Computed values

crystal, case, functional, minimum adsorbate–surface C–Rh distance [angstrom], longest intra-adsorbate Rh-C bond length [angstrom], length of the longest C-C bond within the adsorbed species [angstrom]
Rh(CH2CHCH2)3 adsorbed on Rh(111) precovered with 3.8 I per nm², 1.57 nm² cell, rev-vdW-DF2, 2.18, 2.45, 1.45